## NiGeTe (space group Pmn21, no. 31)
DFT-r2SCAN results
ωp: 3.71 eV
Fermi velocity vF (rms): 5.02 ×10⁵ m/s
ρ·λ: 19.5 ×10⁻¹⁶ Ω m²
lowest plasma frequency ωp: 3.01 eV
maximum plasma frequency: 4.38 eV
ρ × λ (best axis): 15.5 ×10⁻¹⁶ Ω m²

## SrRh2InSi (space group P4/nmm, no. 129)
DFT-r2SCAN results
ωp: 4.21 eV
Fermi velocity vF (rms): 5.83 ×10⁵ m/s
ρ·λ: 17.5 ×10⁻¹⁶ Ω m²
lowest plasma frequency ωp: 4.13 eV
maximum plasma frequency: 4.25 eV
ρ × λ (best axis): 15.9 ×10⁻¹⁶ Ω m²

## LaMg2 (space group P6/mmm, no. 191)
DFT-r2SCAN results
ωp: 3.74 eV
Fermi velocity vF (rms): 4.36 ×10⁵ m/s
ρ·λ: 16.2 ×10⁻¹⁶ Ω m²
lowest plasma frequency ωp: 2.94 eV
maximum plasma frequency: 4.97 eV
ρ × λ (best axis): 9.78 ×10⁻¹⁶ Ω m²

## TaAgZn2 (space group P4/mmm, no. 123)
DFT-r2SCAN results
ωp: 5.46 eV
Fermi velocity vF (rms): 7.32 ×10⁵ m/s
ρ·λ: 12.9 ×10⁻¹⁶ Ω m²
lowest plasma frequency ωp: 4.25 eV
maximum plasma frequency: 5.97 eV
ρ × λ (best axis): 10.8 ×10⁻¹⁶ Ω m²

## La4IrPt (space group C2/m, no. 12)
DFT-r2SCAN results
ωp: 2.13 eV
Fermi velocity vF (rms): 2.41 ×10⁵ m/s
ρ·λ: 28.6 ×10⁻¹⁶ Ω m²
lowest plasma frequency ωp: 2.11 eV
maximum plasma frequency: 2.17 eV
ρ × λ (best axis): 26.6 ×10⁻¹⁶ Ω m²

## NiAuAs2 (space group P-3m1, no. 164)
DFT-r2SCAN results
ωp: 5.76 eV
Fermi velocity vF (rms): 7.64 ×10⁵ m/s
ρ·λ: 11.8 ×10⁻¹⁶ Ω m²
lowest plasma frequency ωp: 4.75 eV
maximum plasma frequency: 6.21 eV
ρ × λ (best axis): 10.3 ×10⁻¹⁶ Ω m²

## SrScGa2Al2 (space group P-3m1, no. 164)
DFT-r2SCAN results
ωp: 3.84 eV
Fermi velocity vF (rms): 4.84 ×10⁵ m/s
ρ·λ: 17.6 ×10⁻¹⁶ Ω m²
lowest plasma frequency ωp: 3.69 eV
maximum plasma frequency: 3.91 eV
ρ × λ (best axis): 16.3 ×10⁻¹⁶ Ω m²

## ZrFe4B2 (space group P42/mnm)
DFT-r2SCAN results
ωp: 3.75 eV
Fermi velocity vF (rms): 3.33 ×10⁵ m/s
ρ·λ: 12.8 ×10⁻¹⁶ Ω m²
lowest plasma frequency ωp: 3.61 eV
maximum plasma frequency: 4.00 eV
ρ × λ (best axis): 12.5 ×10⁻¹⁶ Ω m²

## NbNi4P16 (space group C2/c)
DFT-r2SCAN results
ωp: 1.64 eV
Fermi velocity vF (rms): 2.27 ×10⁵ m/s
ρ·λ: 45.2 ×10⁻¹⁶ Ω m²
lowest plasma frequency ωp: 1.23 eV
maximum plasma frequency: 2.00 eV
ρ × λ (best axis): 33.2 ×10⁻¹⁶ Ω m²

## Nb2CrRu (space group Fm-3m)
DFT-r2SCAN results
ωp: 4.19 eV
Fermi velocity vF (rms): 5.18 ×10⁵ m/s
ρ·λ: 15.8 ×10⁻¹⁶ Ω m²

## ScZrFeCu (space group F-43m, no. 216)
DFT-r2SCAN results
ωp: 4.83 eV
Fermi velocity vF (rms): 4.11 ×10⁵ m/s
ρ·λ: 9.21 ×10⁻¹⁶ Ω m²
spin polarization of the current: 26 %

## TbPtSn (space group Pnma, no. 62)
DFT-r2SCAN results
ωp: 3.75 eV
Fermi velocity vF (rms): 5.13 ×10⁵ m/s
ρ·λ: 19.2 ×10⁻¹⁶ Ω m²
lowest plasma frequency ωp: 3.06 eV
maximum plasma frequency: 4.68 eV
ρ × λ (best axis): 12.0 ×10⁻¹⁶ Ω m²

## VFe2 (space group I4/mmm, no. 139)
DFT-r2SCAN results
ωp: 4.59 eV
Fermi velocity vF (rms): 4.95 ×10⁵ m/s
ρ·λ: 12.7 ×10⁻¹⁶ Ω m²
lowest plasma frequency ωp: 4.17 eV
maximum plasma frequency: 4.78 eV
ρ × λ (best axis): 12.0 ×10⁻¹⁶ Ω m²

## In3Sn (space group Immm, no. 71)
DFT-r2SCAN results
ωp: 9.16 eV
Fermi velocity vF (rms): 13.5 ×10⁵ m/s
ρ·λ: 8.35 ×10⁻¹⁶ Ω m²
lowest plasma frequency ωp: 7.93 eV
maximum plasma frequency: 10.15 eV
ρ × λ (best axis): 7.00 ×10⁻¹⁶ Ω m²

## Y2Cu2Sb (space group P4/mbm, no. 127)
DFT-r2SCAN results
ωp: 2.98 eV
Fermi velocity vF (rms): 3.42 ×10⁵ m/s
ρ·λ: 24.0 ×10⁻¹⁶ Ω m²
lowest plasma frequency ωp: 2.56 eV
maximum plasma frequency: 3.67 eV
ρ × λ (best axis): 15.8 ×10⁻¹⁶ Ω m²

## ScW (space group P4/nmm, no. 129)
DFT-r2SCAN results
ωp: 3.57 eV
Fermi velocity vF (rms): 3.77 ×10⁵ m/s
ρ·λ: 15.7 ×10⁻¹⁶ Ω m²
lowest plasma frequency ωp: 2.25 eV
maximum plasma frequency: 4.07 eV
ρ × λ (best axis): 12.4 ×10⁻¹⁶ Ω m²

## Pt6B (space group C2/c, no. 15)
DFT-r2SCAN results
ωp: 5.63 eV
Fermi velocity vF (rms): 4.28 ×10⁵ m/s
ρ·λ: 7.69 ×10⁻¹⁶ Ω m²
lowest plasma frequency ωp: 5.07 eV
maximum plasma frequency: 5.93 eV
ρ × λ (best axis): 7.11 ×10⁻¹⁶ Ω m²

## V2Rh3Ir3 (space group P-6m2)
DFT-r2SCAN results
ωp: 4.80 eV
Fermi velocity vF (rms): 5.23 ×10⁵ m/s
ρ·λ: 11.6 ×10⁻¹⁶ Ω m²
lowest plasma frequency ωp: 4.53 eV
maximum plasma frequency: 5.32 eV
ρ × λ (best axis): 9.45 ×10⁻¹⁶ Ω m²

## RhAuBi4 (space group C2/c, no. 15)
r2SCAN+rVV10 results
ωp: 3.23 eV
Fermi velocity vF (rms): 5.10 ×10⁵ m/s
ρ·λ: 26.1 ×10⁻¹⁶ Ω m²
lowest plasma frequency ωp: 2.88 eV
maximum plasma frequency: 3.61 eV
ρ × λ (best axis): 22.9 ×10⁻¹⁶ Ω m²

## Nb2PdSe4S2 (space group C2/m, no. 12)
r2SCAN+rVV10 results
ωp: 2.07 eV
Fermi velocity vF (rms): 4.66 ×10⁵ m/s
ρ·λ: 56.5 ×10⁻¹⁶ Ω m²
lowest plasma frequency ωp: 0.46 eV
maximum plasma frequency: 3.35 eV
ρ × λ (best axis): 23.1 ×10⁻¹⁶ Ω m²

## Ba2Pd5Si4 (space group Cmce)
DFT-r2SCAN results
ωp: 2.81 eV
Fermi velocity vF (rms): 4.05 ×10⁵ m/s
ρ·λ: 27.7 ×10⁻¹⁶ Ω m²
lowest plasma frequency ωp: 2.36 eV
maximum plasma frequency: 3.32 eV
ρ × λ (best axis): 20.0 ×10⁻¹⁶ Ω m²

## Hf2CoGe (space group Amm2)
DFT-r2SCAN results
ωp: 1.80 eV
Fermi velocity vF (rms): 2.03 ×10⁵ m/s
ρ·λ: 33.7 ×10⁻¹⁶ Ω m²
lowest plasma frequency ωp: 1.69 eV
maximum plasma frequency: 1.95 eV
ρ × λ (best axis): 30.6 ×10⁻¹⁶ Ω m²

## Y6AgGa2 (space group Immm)
DFT-r2SCAN results
ωp: 1.28 eV
Fermi velocity vF (rms): 1.75 ×10⁵ m/s
ρ·λ: 59.0 ×10⁻¹⁶ Ω m²
lowest plasma frequency ωp: 1.01 eV
maximum plasma frequency: 1.67 eV
ρ × λ (best axis): 40.7 ×10⁻¹⁶ Ω m²

## La3YP4 (space group Cmmm, no. 65)
r2SCAN+rVV10 results
ωp: 0.55 eV
Fermi velocity vF (rms): 3.06 ×10⁵ m/s
ρ·λ: 553 ×10⁻¹⁶ Ω m²
lowest plasma frequency ωp: 0.52 eV
maximum plasma frequency: 0.59 eV
ρ × λ (best axis): 473 ×10⁻¹⁶ Ω m²

## Ta4AlSiC2 (space group P-6m2, no. 187)
DFT-r2SCAN results
ωp: 4.25 eV
Fermi velocity vF (rms): 5.90 ×10⁵ m/s
ρ·λ: 18.0 ×10⁻¹⁶ Ω m²
lowest plasma frequency ωp: 1.53 eV
maximum plasma frequency: 5.09 eV
ρ × λ (best axis): 12.6 ×10⁻¹⁶ Ω m²

## Zr4Ru7Si6 (space group Im-3m, no. 229)
DFT-r2SCAN results
ωp: 1.59 eV
Fermi velocity vF (rms): 1.70 ×10⁵ m/s
ρ·λ: 34.7 ×10⁻¹⁶ Ω m²

## ScHfMo4 (space group F-43m)
DFT-r2SCAN results
ωp: 5.01 eV
Fermi velocity vF (rms): 4.72 ×10⁵ m/s
ρ·λ: 10.4 ×10⁻¹⁶ Ω m²

## MgGa5 (space group Cm)
DFT-r2SCAN results
ωp: 8.70 eV
Fermi velocity vF (rms): 12.2 ×10⁵ m/s
ρ·λ: 8.49 ×10⁻¹⁶ Ω m²
lowest plasma frequency ωp: 8.45 eV
maximum plasma frequency: 8.85 eV
ρ × λ (best axis): 8.33 ×10⁻¹⁶ Ω m²

## MnZnSb (space group P21/m, no. 11)
DFT-r2SCAN results
ωp: 2.28 eV
Fermi velocity vF (rms): 3.02 ×10⁵ m/s
ρ·λ: 32.9 ×10⁻¹⁶ Ω m²
lowest plasma frequency ωp: 1.72 eV
maximum plasma frequency: 2.90 eV
ρ × λ (best axis): 19.3 ×10⁻¹⁶ Ω m²

## Sc2Ir2Ga3Ge (space group Cm, no. 8)
DFT-r2SCAN results
ωp: 4.28 eV
Fermi velocity vF (rms): 4.90 ×10⁵ m/s
ρ·λ: 14.0 ×10⁻¹⁶ Ω m²
lowest plasma frequency ωp: 3.54 eV
maximum plasma frequency: 5.13 eV
ρ × λ (best axis): 9.98 ×10⁻¹⁶ Ω m²

## ScPd2InGa2 (space group P-3m1)
DFT-r2SCAN results
ωp: 5.66 eV
Fermi velocity vF (rms): 6.73 ×10⁵ m/s
ρ·λ: 10.9 ×10⁻¹⁶ Ω m²
lowest plasma frequency ωp: 5.64 eV
maximum plasma frequency: 5.70 eV
ρ × λ (best axis): 10.8 ×10⁻¹⁶ Ω m²

## La6Al2CO (space group Fm-3m, no. 225)
DFT-r2SCAN results
ωp: 3.23 eV
Fermi velocity vF (rms): 4.73 ×10⁵ m/s
ρ·λ: 22.6 ×10⁻¹⁶ Ω m²